Compound & Symmetry & Theory & Incompressibility [GPa] \\
\hline
ScRhNiZn & F-43m & PET-OMat-S (machine-learned potential) & 137 \\